First-principles data

| crystal | system | functional | remark | ¹⁷O quadrupole coupling C_Q (eQV_zz/h) [MHz] | quadrupolar asymmetry |
|---|---|---|---|---|---|
| low-density amorphous InGaZnO4 (4.75 g/cm³) | O atom (bonded to 1 In, 1 Ga and 1 Zn at 1.81 to 2.10 Å), defect-free, quenched sample 3 | r2SCAN | such values missed their lab check; a learned potential made the glass | 4.40 | 0.32 |